Q: What does DFT-PBEsol give for FeNiMn12Pd2 in Amm2 (remark: doubtful)?
A: The mean distance from Ni to its 12 nearest neighbours is 2.514 Å.

Task: estimate the DFT-r2SCAN result for Hf₄Cu₁₁Ni in Cm, no. 8.
Answer: mean distance from Ni to its 12 nearest neighbours 2.676 Å and mean distance from Cu to its 12 nearest neighbours 2.691 Å

Q: What does DFT-r2SCAN give for Co₂₁Ni₂Pt in Immm, no. 71?
A: The mean distance from Ni to its 12 nearest neighbours is 2.476 Å.

Task: estimate the DFT-r2SCAN result for Fe₃Pt₅Ni₂ in P2/m, no. 10.
Answer: mean distance from Ni to its 12 nearest neighbours 2.677 Å